Cs4HTeI (I4mm)
functional: r2SCAN+rVV10 shifted to the HSE06 gap
long-wavelength refractive index: 1.88
ε$_{∞}$: 3.53
n(589 nm): 1.97
static electronic birefringence: 0.007
birefringence at a wavelength of 589 nm: 0.006
reciprocal dispersive power: 11